DFT results

InAl₂Bi₃ in No. 156, cell parameters taken from InAl₂Sb₃
functional: PBEsol
average nearest-neighbor distance: 2.692 angstrom
mean distance d_avg of the 4 nearest atoms from the Bi site: 2.723 angstrom

rock-salt TiN in Fm-3m, +1% uniaxial strain along [001]
functional: PW91
calculated electronic band gap: 0.0 eV
expt.: unstrained TiN (rock-salt (B1), Fm-3m): band gap = 0 eV (a metal, no gap)

CrMoC2 in R-3m
functional: PBE
magnetic moment: 0.4 μB/atom

IrNi₂GeSi₂ in No. 6
functional: AM05
electronic density of states near the Fermi level (within about 0.4 eV): 0.208 states/eV per atom

InAlSb₂ in No. 26
functional: PBEsol
formation energy from the elements: -0.1 eV per atom

Ti₃Ni₃Al₂ in No. 6, -1% isotropic strain within the (001) plane
functional: MEAM (force field)
strain energy E_s: 2.137 meV per atom
mean in-plane stress σ_∥ (positive = tensile): -2.441 GPa

Sc₂Os₂O₇ in No. 227
functional: SCAN
electronic density of states near the Fermi level (within about 0.4 eV): 0.192 states/eV per atom
spin polarization ratio near the Fermi energy: -81.55 %
maximum atom-resolved spin moment: 1.622 μB

Bi₂Te in No. 164, -0.75% isotropic strain within the (0001) plane
functional: GFN1-xTB (tight binding)
strain energy E_s: 0.204 meV per atom
mean in-plane stress σ_∥ (positive = tensile): -0.342 GPa

WMoS₂Te₂, two-dimensional (2D) nanosheet, in-plane strain: +4.8%, biaxial
functional: PBEsol
electron band mass: 0.37 m0

Cu₂FeSnS₄ in No. 121
functional: LDA
magnetic moment: 0.4 μB/atom

Na2TaNbO6 in Fm-3m
functional: PBE0@PBE
calculated direct band gap: 4.469 eV

KLaNb₂Se₆ in No. 123
functional: PBE
remark: doubtful
electronic density of states near the Fermi level (within about 0.2 eV): 0.501 states/eV per atom

cristobalite-type BPO4 in I-4, -0.5% uniaxial strain along [110]
functional: PBE
static k value: 5

Hf₂ZrTiO₈ in No. 111
functional: PBEsol
remark: doubtful
reciprocal of the direction-averaged inverse hole effective mass: 2.304 m0

InCu₃O₂ in No. 166
functional: PBEsol
volume: 15 Å³ per atom

Sn₂CSi₅ in No. 35
functional: MACE-MPA-0 (machine-learned potential)
remark: without LO-TO splitting
highest-frequency Γ mode without LO–TO splitting: 547 1/cm